Calculated properties

compound; space group; method; result
Ca3Ni2O6; R-3c, #167; r2SCAN+U+rVV10, with faces that a learned potential relaxed and DFT didn't; E_f (5 nm NP, from slabs relaxed by MLIP, not DFT) -2.167 eV per atom
Tl4TiO4; P42/n, #86; r2SCAN+rVV10; bulk modulus B 22 GPa
W4MoCrZn6Al12; Pm, #6; r2SCAN+rVV10; "shear modulus 117 GPa; Young's modulus (Y) 283 GPa"
alpha-Ta5Si3; I4/mcm, #140; r2SCAN; net spin moment 0.00 μB per atom